First-principles data

| crystal | space group | functional | remark | energy of mixing from WReSSe3 and WReTeSe3 in the Pmn21 structure [meV/atom] |
|---|---|---|---|---|
| W2Re2TeSSe6 | Pm, No. 6 | rVV10 | doubtful: the cell and its end members may not have kept one structure | 2.802 |